crystal, space group, case, functional, remark, result
Zr2VMnGe2, "P-4m2, #115", -, DFT (PBEsol), doubtful, net magnetic moment 0.19 μB per atom
Sr2Ca2Sb2Se, "I4/mmm, #139", -, r2SCAN meta-GGA, -, calculated band gap 1.11 eV
WNi7, "Fm-3m, #225", +2.4% strain applied along the [111] axis, LDA (VWN), -, density of states within about 0.2 eV of the Fermi level 1.165 states/eV per atom
CH3F2NOS, P-1, at 0.5 GPa, HSE06+D3, -, volume 10.9 Å³ per atom
LaPtAu2, C2/c, at 4.5 GPa, r2SCAN meta-GGA, -, longest distance from Pt to its first shell of neighbours 3.069 Å; change in volume -3.580 %
V3Al2C2N3, "R3m, #160", lattice fixed to that of V3Cr2C2N3, r2SCAN meta-GGA, -, mean distance to the nearest neighbour 2.057 Å; mean distance from the Al site to its 6 nearest neighbours 2.074 Å
MgZrF6, "P4/mmm, #123", "P4/mmm-type order, 67% pairs of dissimilar atoms", HISS, -, calculated band gap 7.74 eV
Ag2CdSiSTe3, "Cm, #8", "Cm-type order, 50% pairs of dissimilar atoms", r2SCAN meta-GGA, -, formation energy -0.29 eV per atom
NbMoS4, "P-3m1, #164", lattice fixed to that of NbMoSe4, r²SCAN-L, -, calculated band gap 0.00 eV
In2Ga4SeS5, "Cm, #8", +5.4% [010]/[100] shear strain, evGW@r²SCAN, -, calculated smallest direct gap 2.471 eV
C14H14N4O6, "P-1, #2", -1.2% strain applied along the [010] axis, rVV10, -, mean electron effective mass 4.03 electron masses
Fe6In2SnPb3, "Imm2, #44", at a pressure of 3 GPa, HSE06 hybrid DFT, not the ground state, density of states within about 0.4 eV of the Fermi level 0.332 states/eV per atom; spin polarisation near the Fermi level -11.08 %; largest spin moment on one atom 2.952 μB